gaseous FeH(CO)4⁺, singlet, cation of: tetracarbonylhydridoiron by ωB97M-V//ωB97X-D3(BJ) -> electronic energy of the triplet relative to the singlet 0.18 eV
the gas-phase reaction AsCl2(OMe) → AsCl2 + OMe by a collision-limit estimate on CCSD(T)//PBE0-D3(BJ) (remark: not checked against measurements) -> log10 of an upper bound on the high-pressure rate constant in s⁻¹ (200 °C) -15.6, log10 of an upper bound on the high-pressure rate constant in s⁻¹ (300 °C) -9.6, log10 of an upper bound on the high-pressure rate constant in s⁻¹ (400 °C) -5.4
loss of one H atom from adsorbed CHCHC to the Rh(211) surface, leaving CCHC* and H* by harmonic transition-state theory on rev-vdW-DF2 (remark: this method missed its lab check on barriers) -> log10 of the forward rate constant in s⁻¹ (200 °C) 4.5, log10 of the forward rate constant in s⁻¹ (300 °C) 6.1, log10 of the forward rate constant in s⁻¹ (400 °C) 7.2, log10 of the backward rate constant in s⁻¹ (300 °C, per site at unit coverages) 7.7
aqueous conversion of [Co(HO2)3(H2O)3]⁻ (octahedral, quartet, ligand bound by 3 O, protonated at O ×3) to [Co(HO2)3(H2O)2]⁻ (trigonal bipyramidal, quartet, ligand bound by 3 O, protonated at O ×3), balanced by liquid water; ligand, in any protonation state: peroxide by ωB97M-V/SMD//B3LYP-D4 with 12 explicit outer waters and a learned potential's vibrations (remark: not checked against measurements; unsure by about 10 kJ/mol) -> standard Gibbs energy change at 25 °C 2.0 kJ/mol